Crystal & Case & Method & Density [g/cm^3] & Effective frequency of the polar phonons [cm^-1] \\
\hline
monoclinic (P21/c) Hf0.5Zr0.5O2 with Pb on 6.25% of the cation sites and compensating vacancies on 3.12% of the O sites & stress-free, one quasi-random Hf15Zr15Pb2O62 cell & r2SCAN+rVV10 & 8.146 & 331 \\